Task: estimate the HSE06 result for tetragonal Ba2F2ClBr (space group P4mm, no. 99).
Answer: calculated min. direct gap 6.446 eV